At the r2SCAN molecular dynamics level, the recoil ejection of H2O from the surface of rearranged form of amorphous SiO2 with OH, then modified (added HCl: 1.4 per nm²) (kick along the outward normal to the group H2O as a whole, which has no covalent bonds to the surface and whose O lies 2.30 Å below the highest atom, 1.45 nm² cell at 0 K, one trajectory after a recoil of 1.096 eV) (remark: may be off, as the trajectory didn't conserve energy well; a learned potential made the glass) shows a potential energy change at 16.3 fs of 0.09 eV, a potential energy change at 31.3 fs of 0.18 eV, a potential energy change at 47.8 fs of 0.24 eV, a potential energy change at 65.09 fs of 0.32 eV, a potential energy change at 83.91 fs of 0.44 eV and a potential energy change at 104.91 fs of 0.62 eV. At the HSE06 (relaxed in HSE06) level, F occupying the oxygen site in amorphous 1:3:2 In-Ga-Zn oxide (O site originally coordinated by Ga (1.85 Å) and two In (2.09 and 2.09 Å)) (remark: a learned potential made the glass; not checked against measurements; one site in one model) shows a Fermi level, counted upwards from the conduction band minimum, at which the ion takes two electrons and parts into a neutral O vacancy and a distant ion (charge +1) of 0.19 eV. At the r2SCAN+rVV10 level, a surface Hf atom (bonded to 6 O; 0.9 Å below the adsorbate-free surface's top heavy atom) beside intact adsorbed SiF4 on clean m-HfO2(001) (surface concentration Γ = 0.95 nm⁻²) (remark: the surface is metastable, as it has a lower form; at best metastable, as a reacted form is lower; a bond of the surface opens) shows a minimum Hf–O bond length of 2.02 Å and a largest bond length d(Hf–O) of 2.26 Å. According to HISS, H_i point defect near the interface of a-La2O3 on a-SiO2 (depth 2.8 Å in a-La2O3 from interface 1, q = +1: 1 La and 1 O neighbours, q = -1: 4 La neighbours, EF = E_VBM(a-La2O3), referenced to gas-phase H2) (remark: one site in one model; the H stays a proton, with its electrons on the stack's own atoms; not checked against measurements) has a ΔHf (q = 0) of 0.94 eV. According to binary-encounter-Bethe (BEB) theory on G0W0 levels//ωB97X-D3(BJ), gaseous ZnEt(OSiH3) (name: ethyl(siloxo)zinc) (remark: this method missed its lab check) has a peak value of the total electron ionisation cross-section Q_ion of 14.4 Å². At the RPBE on r2SCAN geometries level, an Ge atom dissolved interstitially in amorphous Ta75Si25 (initial guess: largest voids, structure relaxed, mean across sites) (remark: the same calculation in r2SCAN missed its lab check; a learned potential made the glass; single hops understate the barrier to diffusion) shows a single-hop diffusion barrier, easiest hop of 0.73 eV and an E_sol at the TS of the minimum-barrier hop (vs. bulk Ge) of 1.51 eV. According to HSE06, the Al_Ti defect in antiferrodistortive strontium titanate (M_tot = 2 μ_B at q = +1, M_tot = 1 μ_B at q = 0) (remark: one charge is never the lowest (negative U); depends on the cell's size; may include a distortion of the host itself) has a mass-weighted atomic displacement between the relaxed +1 and 0 charge states of 3.10 amu^½ Å and a ΔR_max between charge states +1 and 0 of 0.21 Å. According to rev-vdW-DF2, an ordered monolayer of the thiol C10H5F17S (R-SH → RS* + ½ H2, R = 1H,1H,2H,2H-perfluorodecyl) on pristine Ta-terminated θ-TaN (0001) surface (coverage 3.84 molecules nm⁻², 2 per surface cell) has a number of gauche defects in the chains of 1 per cell, an average number of bonds to the surface of 3 per molecule and a mean molecule–substrate sulfur–tantalum bond distance of 2.54 Å.